DFT results

According to r²SCAN+U, BiFe2O5 [Pbam] has a formation energy from the elements of -1.5 eV per atom.

According to r2SCAN, monoclinic K2Nb3SbO11 [C2] has a crystal density of 5.11 g/cc and a cohesive energy Ec of 5.76 eV per atom.

According to r2SCAN, anti-CdI2-type Ti2O [P-3m1] has a V/N of 12 Å³/atom.

According to a photovoltaic cell's simulation (drift-diffusion, with HSE06's gap and AMSET on r²SCAN's bands), monoclinic CdAlSbSe [Cc] (light: sun, lifetime: 1, gap: HSE06, bands: semilocal) has a solar-to-electric conversion efficiency of 16.6 %, an open-circuit voltage under solar illumination of 0.84 V, a short-circuit current density Jsc normalized to solar irradiance of 251 mA/W and a FF under sunlight of 79 %.

According to r2SCAN, alpha-cristobalite GeO2 [P41212] has a net spin moment of 0.0 Bohr magnetons per atom.

According to r²SCAN+rVV10, the (001) surface of tetragonal NaCdBi [P4/nmm] has a surface formation energy of 0.3 J m⁻².

At the r²SCAN+rVV10 level, monoclinic HfZrSnO6 [P21/c] shows a crystal density of 7.60 g/cc, a decomposition energy ΔEd (compound minus competing phases) of 21 meV/atom and a cohesive energy Ec of 6.88 eV per atom.

At the r2SCAN level, the (10-14) surface of hexagonal La2Be2GeAs [P63mc] shows a surface formation energy of 1.1 J m⁻².